First-principles data

## amorphous oxide with a metal composition of In:Ga:Zn = 4:1:1, O atom (bonded to 4 In at 2.15 to 2.18 Å), sample 6, generated by quenching, no defect introduced
DFT-r2SCAN results
remark: such values missed their lab check; a learned potential made the glass
C_Q(¹⁷O): 2.34 MHz
asymmetry parameter η of the electric field gradient tensor: 0.78

## GaSb, interstitial F atom (F(i)), most stable configuration on the diffusion path
DFT-r2SCAN results
remark: not checked against measurements
lowest diagonal component of the elastic dipole tensor in its principal axes, for charge state -1 and a Fermi level at the valence band edge (positive if it swells the crystal): 0.5 eV
elastic dipole tensor, middle principal component, q = -1, E_F at VBM, positive if the defect expands the lattice: 1.7 eV
highest principal component of the elastic dipole tensor, P_max (charge state -1, Fermi level at the valence band maximum, positive for expansion of the host): 1.7 eV

## H/Si(100)-(2×1) with one H at each end of every dimer, reaction Si-H* + AlCl3 → Si-Cl* + AlHCl2 (ligand's swap with surface hydrogen), cell area 1.18 nm²
transition-state theory on HSE06-D3(BJ)//r²SCAN+rVV10 results
remark: not checked against measurements; the products lie above the transition state
log10 of the barrier-crossing rate in s⁻¹ per vacant site from the gas phase at 200 °C and 1 Torr: 1.5
log10 of the barrier-crossing rate in s⁻¹ per vacant site from the gas phase at 300 °C and 1 Torr: 1.5
log10 of the barrier-crossing rate in s⁻¹ per vacant site from the gas phase at 400 °C and 1 Torr: 1.5
log10 k for the surface reaction of the adsorbed reactant (k in s⁻¹, 100 °C): 1.2
log10 k for the surface reaction of the adsorbed reactant (k in s⁻¹, 200 °C): 3.6
log10 k for the surface reaction of the adsorbed reactant (k in s⁻¹, 300 °C): 5.1

## CH2OH adsorbed on Al/Cu-terminated η2-CuAl(001) (axes b < c < a)
r²SCAN+rVV10//rev-vdW-DF2 results
remark: the same calculation in rev-vdW-DF2 missed its lab check
E_form (ref. CH4(g), H2O(g), H2(g)): 0.41 eV

## NbBr5* dissociation to NbBr4* + Br* over Si-precovered, Si-terminated NbSi2(10-12) (13.7 adatoms/nm²), supercell area of 1.53 nm²
rev-vdW-DF2 results
remark: this method missed its lab check on clean surfaces' barriers; the surface itself rearranges; the layer has a lower arrangement that the search missed; the barrier may be too high, as the path starts above the reactants' lowest state
activation energy (E_a) relative to the adsorbed reactant state: 0.63 eV

## bare TiO2(110) in the rutile structure, ordered monolayer of the sulfonic acid C6H6O3S (R-SO3H → RSO3* + H*, R = phenyl, H* on a surface anion), molecular coverage 2.61 nm⁻², 1 per periodic cell
rev-vdW-DF2 results
remark: not checked against measurements; sensitive to the slab's thickness
grafting energy per molecule from the vapour onto the ungrafted surface (favourable when negative): -2.44 eV
areal reaction energy ΔE/A (uncoated surface and gas as reference, ΔE < 0 favorable): -6.4 eV/nm²

## the reaction Ru(acac)2(CO)2* → Ru(acac)2(CO)* + CO* on Ru(0001) precovered with 5.0 CH3 per nm², 1.59 nm² cell, acac: acetylacetonate
RPBE//rev-vdW-DF2 results
transition-state energy relative to that on the clean surface, both referenced to the gas phase: 2.00 eV

## rearranged amorphous Si3N4 with NH2 and NH groups, one impact of a neutral 50 eV Ar atom, θ = 55°, impact parameters 1.34 Å to H at 2.4 Å below the top and 1.36 Å to N at 3.0 Å below the top, T = 0 K, snapshot at maximum force on the projectile
DFT-r2SCAN results
remark: not checked against measurements; one trajectory, not a mean; a learned potential made the glass
potential energy referenced to the undisturbed surface and a distant projectile: 22.34 eV